DFT results

otherwise clean GaAs(110) surface, reaction C2H5* → H* + C2H4(g) (β-hydride elimination; the group's β H atom goes to a surface As atom that is bonded to its site) at two bonded surface atoms (Ga-C2H5 and bare As), surface cell area 1.35 nm² | rev-vdW-DF2//r2SCAN+rVV10 (remark: not checked against measurements) | E_rxn to fully separated products 1.36 eV | ΔE_rxn (adsorbed products, before desorption) 1.10 eV | desorption energy E_des (gaseous product) 0.25 eV
vanadium on B's site in free-standing monolayer h-BN | r2SCAN+rVV10 (remark: depends on the cell's size; a lower bound, as the guest's own compounds aren't counted; not checked against measurements) | neutral defect formation energy (B-rich, V from bcc V) 4.48 eV | neutral defect formation energy (N-rich, V from bcc V) 1.79 eV
5-layer stack of MoS2 in AbA BcB CbC AcA CaC stacking, stacking listed bottom to top, anions in uppercase | DFT-LDA (remark: not checked against measurements) | interlayer distance between the facing atomic planes of layers 1 and 2 from the bottom 2.894 Å | interlayer distance between the facing atomic planes of layers 2 and 3 from the bottom 2.927 Å | interlayer distance between the facing atomic planes of layers 3 and 4 from the bottom 2.898 Å | interlayer distance between the facing atomic planes of layers 4 and 5 from the bottom 2.926 Å
surface step HI* + Cl* → HCl* + I* on an Mo(110) slab carrying 8.9 preadsorbed Cl atoms per nm², 1.12 nm² surface supercell | harmonic transition-state theory on optB88-vdW//rev-vdW-DF2 (remark: the same calculation in rev-vdW-DF2 missed its lab check on clean surfaces' barriers; the layer rearranges into a higher form than its reference, and a lower one may exist) | log10 of the backward rate constant in site⁻¹ s⁻¹ at 300 °C and unit coverages 4.7
reaction of [Ga(H₂O)₆]³⁺ with CH₄N₂O in water to yield [Ga(CH₄N₂O)(H₂O)₅]³⁺ and H₂O, ligand, in any protonation state: urea | ωB97M-V/C-PCM//B3LYP-D4 with no outer waters (remark: the same calculation in ωB97M-V/SMD missed its lab check) | log K for binding at 25 °C 5.8
amorphous In-Ga-Zn-O (In:Ga:Zn = 3:1:2), O atom (of a hydroxyl; neighbours Zn at 1.99 Å (which has 4 O), In at 2.16 Å (6 O), Ga at 2.30 Å (5 O); H at 0.973 Å; 0.97 Å from the defect) at interstitial H (charge +1; as a hydroxyl; nearest metals Zn at 2.5 Å, In at 2.7 Å, Ga at 2.8 Å, Ga at 3.0 Å and In at 3.1 Å) | LAK on r2SCAN geometries (remark: such values missed their lab check; a learned potential made the glass; the structure isn't a minimum in HSE06) | ¹⁷O QCC (C_Q) -6.18 MHz | asymmetry ηQ of the quadrupole coupling tensor 0.49
reaction H₂O + Si(OH)₃(OSiF(OH)₂) → SiF(OH)₃ + Si(OH)₄ in aqueous solution, un-ionized molecules at 1 M in pure water, without explicit solvation | DLPNO-CCSD(T)/CBS//B3LYP-D4 plus ωB97M-V/SMD solvation (remark: checked against only a few measurements) | Gibbs free energy change for the reaction at 25 °C 3.9 kJ mol⁻¹
diamond cubic elemental silicon, Au at a substitutional site paired with C at a substitutional site, N↑ − N↓ equivalent to 1 μB at q = 0 and 2 μB at q = -1 | HSE06 hybrid DFT (remark: the spin is unsure; from an extrapolated curve; such barriers missed their lab check, and real ones can be far lower) | classical hole capture barrier at charge -1 from the configuration coordinate diagram 0.63 eV
RhCl(PF₃)* → Rh(PF₃)* + Cl* on Rh(111) | r2SCAN+rVV10//rev-vdW-DF2 (remark: this method puts whole depositions too far uphill; the slab's lower magnetic state isn't used) | ΔE of reaction with adsorbates at infinite separation 0.40 eV
gas-phase reaction Ru(cyclo[CHCHCHCHN])(EtCp) + C6H5OH → Ru(OC6H5)(EtCp) + cyclo[CHCHCHCHNH], second reactant: a molecular model of a phenolic hydroxyl; surface modeled: an oxidised carbon mask, or a resist | ωB97X-D3(BJ) | internuclear separation of the reacting Ru–N bond in the first reactant 2.18 Å | MBO of the reacting Ru–N bond in reactant 1 0.42 | Hirshfeld stockholder charge of the first reactant's ruthenium atom 0.31 e | H–O interatomic distance for the bond undergoing reaction in the second reactant 0.96 Å | BO_Mayer(H–O) of the reacting bond in reactant 2 0.96
clean (111) surface of copper, reaction [C4H9S]* + Hf(OiPr)4 → OiPr* + [C4H9S]Hf(OiPr)3* (Hf(OiPr)4 = tetraisopropoxohafnium) at a full inhibitor layer of butanethiol (bound by BuSH → C4H9S* + ½ H2; 6.1 per nm²), 1.48 nm² surface unit cell | optB88-vdW//r2SCAN+rVV10 (remark: not checked against measurements; a higher saddle may lie on the way; a surface atom is drawn up, over an unknown barrier; an inhibitor lifts off the surface, over an unknown barrier; an unconfirmed saddle) | ETS relative to the separated reactants 1.47 eV | transition-state energy relative to the adsorbed state 2.49 eV
the reaction AlH3Cl* → AlH3* + Cl* on Al-terminated γ-TiAl(110) | optB88-vdW//rev-vdW-DF2 (remark: the same calculation in rev-vdW-DF2 missed its lab check; a bond is so stretched that an adsorbate may be little more than its pieces; the saddle has no imaginary mode on a rigid slab) | forward activation barrier from the adsorbed reactant 0.81 eV